DFT results

C at the Rh(111)‖3C-SiC(111) coincidence interface, SiC being Si-terminated, 1 solute per 0.75 nm², 4:3 surface unit cell match, twist angle 30°, SiC strain 0.7% and 0.7%
functional: r²SCAN
remark: not checked against measurements; an idealized interface, with no sites tried inside the SiC; the conductor would break within itself first
free-surface segregation energy (interstitial, bulk Rh reference, solute on the Rh fracture face, negative = binding): -0.75 eV

H-passivated InP(001) with a 2×2 reconstruction, neutral Al atom on In's site, one H per dimer, 1.39 nm² cell
functional: r2SCAN+rVV10
remark: this method missed its lab check
segregation energy from the tenth atomic layer to the second atomic layer (negative if favourable): 0.12 eV
segregation energy from the tenth atomic layer to the fourth atomic layer (negative if favourable): -0.20 eV
segregation energy from the tenth atomic layer to the sixth atomic layer (negative if favourable): 0.00 eV
segregation energy from the tenth atomic layer to the eighth atomic layer (negative if favourable): -0.06 eV

metal–ferroelectric–metal stack (P4mm KNbO3 (001) film, CoAl (001) electrodes with Co termination, short-circuited), 17 cation layers, KO-terminated, CsCl-type CoAl strained to match the film, abrupt interfaces, single domain, layers numbered from the interface the polarization points away from
functional: r2SCAN+rVV10
remark: not checked against measurements
mean Bader charge per cation in cation plane 1: 0.78 e
mean Bader charge per cation in cation plane 2: 2.83 e
mean Bader charge per cation in cation plane 3: 0.83 e
mean Bader charge per cation in cation plane 4: 2.86 e
mean Bader charge per cation in cation plane 5: 0.83 e
mean Bader charge per cation in cation plane 6: 2.86 e

(111) surface of iridium with 25% of its fcc hollows occupied by oxygen in a 2×2 superstructure, O atom (in C5MoO5; bonded to C and Mo; one of 2 alike) of reacted Mo(CO)6 (split into C5MoO5 (on Ir and O) and CO (on Ir)), 0.98 nm⁻² coverage
functional: r2SCAN+rVV10
remark: other products may be lower
oxygen–carbon bond length: 1.26 Å
oxygen–molybdenum bond length: 2.11 Å
height above the topmost non-hydrogen atom of the adsorbate-free surface: 1.9 Å